DFT results

Within RPBE, diffusion of the pair of substitutional As and a vacancy on Si sites along the coincidence interface of tetragonal MoSi2(110) with Ta-terminated WC-type TaN(0001) (commensurate 4:9 interface supercell, rotated 0.1°, TaN strained 2.8%/2.5%) (remark: the same calculation in r2SCAN missed its lab check; an idealized interface) is found to have a migration barrier (along [-111]) of 1.95 eV, a migration barrier (in the plane, perpendicular to [-111]) of 1.95 eV, a migration barrier in the easiest direction minus the bulk's of 1.12 eV and a migration barrier in the easiest direction minus the bulk's, plus the segregation energy of -0.10 eV. substitutional Rh at the Ru site 4.2 Å below the Ru/Si-terminated (110) surface of CsCl-type RuSi was studied in r2SCAN+rVV10 on rescaled rev-vdW-DF2 geometries (remark: the same calculation in rev-vdW-DF2 missed its lab check on pure metals), where its substitution energy (Rh taken from solid Rh, Ru returned to solid Ru) equals 0.01 eV. The reaction AsH3(g) + CH3* → AsH2* + CH4(g) (exchange with a surface group; the molecule's H atom bonds to the surface group's C atom, and the rest of the molecule stays on the surface) at a surface Al atom on otherwise clean AlSb(110) (a neighbouring Sb bears H, 1.61 nm² cell) was studied in r2SCAN+rVV10 (remark: not checked against measurements), where its adsorption energy before reaction (negative if bound) equals -0.88 eV, its reaction energy (from the separated reactants to the separated products) equals -0.80 eV, its reaction energy (from the separated reactants to the adsorbed products, before desorption) equals -1.02 eV and its desorption energy of the gaseous product equals 0.22 eV. C on Al's site next to Zr on Al's site in α-Al2O3 in R-3c (charge -1, spin 1/2, about C1 symmetry, nucleus: Zr with 7 O at 1.91 to 2.82 Å and 1 C at 2.24 Å, part of the defect, 2.24 Å from the atom with the most spin) was studied in PBEsol on HSE06 geometries (remark: this charge is never the stable one; the isotropic part lacks core polarization), where its axial ⁹¹Zr hyperfine coupling b (A∥ = a + 2b) equals -8.37 MHz. Within r2SCAN with HSE06 band edges, a substitutional Er impurity at the Si site in hafnon (hafnium orthosilicate) (remark: the carriers may be the host's own; a charge may not be stable; the host's gap may be too narrow; the carriers probably lie mostly on the host's atoms; this method missed its lab check; 4f levels left out) is found to have a transition level above valence band (+3/+2) of 0.39 eV and a transition level below conduction band (+3/+2) of 6.86 eV. a P vacancy with added O near the interface of Al₂O₃ on In-terminated InP(001) (2.0 Å inside InP from interface 1, the cation-terminated top InP (001) surface capped by Al₂O₃) was studied in HISS (remark: one site in one model; includes a wider rearrangement of the stack; not checked against measurements), where its binding energy (positive if bound) relative to a free O atom (charge +1 before and after) equals 5.33 eV, its binding energy (positive if bound) relative to a free O atom (charge 0 before and after) equals 5.23 eV, its binding energy (positive if bound) relative to a free O atom (charge -1 before and after) equals 5.71 eV, its binding energy (positive if bound) relative to a free O atom (Fermi level at the VBM of InP) equals 5.05 eV, its binding energy (positive if bound) relative to a free O atom (Fermi level at mid-gap of InP) equals 5.33 eV and its binding energy (positive if bound) relative to a free O atom (Fermi level at the CBM of InP) equals 5.71 eV. polar Pca2₁ HfO₂ with cation-site fractions of 3.12% La and 3.12% P (zero pressure, one Hf₃₀LaPO₆₄ SQS) was studied in DFT-LDA (remark: not checked against measurements), where its calculated band gap (counting any defect levels) equals 4.03 eV. A surface Ti atom (bonded to 5 N, and to Cl of the adsorbate; 0.1 Å above the adsorbate-free surface's top heavy atom) beside the adsorbed product of the step TaCl5 → TaCl4* + Cl* on bare TiN(100) surface (surface coverage 0.86 nm⁻²) was studied in RPBE ΔSCF on r2SCAN+rVV10 geometries (remark: its lab check passed, but had no case like this; the product may have lower forms), where its core-level Ti 2p3/2 binding-energy shift (relative to the substrate's own line) equals 0.46 eV. A Hf atom (bonded to 4 N, and to O of the surface) of intact adsorbed Hf(NMe2)4 on AlN(0001) with H₂O adsorbed on a quarter of the first-layer Al atoms and OH on all the others (surface coverage 1.00 nm⁻²) was studied in HSE06 ΔSCF on r2SCAN+rVV10 geometries (remark: its lab check passed, but had no case like this; the slab has an unscreened polarization field; the surface is metastable, as it has a lower form; the slab's own field lowers the top's lines by roughly 0.55 eV against the substrate's; its calibration, in a metal, may not carry over; at best metastable, as a reacted form is lower; less sure for a transition metal in a compound), where its core-level Hf 4f7/2 binding energy (from the vacuum level of the adsorbate-free surface, calibrated to one measured line) equals 20.28 eV. RhF6 adsorbed on Si-terminated MnP-type RhSi(011) (axes b < a < c) precovered with 3.8 N(CH3)2 per nm² (1.58 nm² surface supercell) was studied in rev-vdW-DF2 (remark: the layer rearranges into a higher form than its reference, and a lower one may exist), where its net Bader charge on the adsorbate equals -2.38 e, its work function change on adsorption equals 1.36 eV and its highest harmonic wavenumber of the adsorbate equals 585 cm-1. Within r2SCAN meta-GGA, Ti interstitial migration in hexagonal niobium disilicide in P6₂22, no. 180 (remark: not checked against measurements) is found to have a migration barrier (along [001]) of 0.56 eV, a migration barrier (in all three dimensions) of 0.81 eV and a solution energy at the highest saddle (against bulk Ti) of 4.31 eV. Within r2SCAN meta-GGA, O_i in a-Ga-Zn-O (Ga:Zn = 1:2) (at a site where it rests at charge 0 as a peroxide ion, with O bonded to Zn at 1.96 Å, Ga at 1.98 Å, and O bonded to Ga at 1.89 Å, Zn at 2.08 Å, Fermi level at the conduction band minimum, against ½O2) (remark: a learned potential made the glass; not checked against measurements, and a related check on crystals missed; a single hole may be bound too weakly; one site in one model) is found to have a formation energy (charge -1) of -0.80 eV.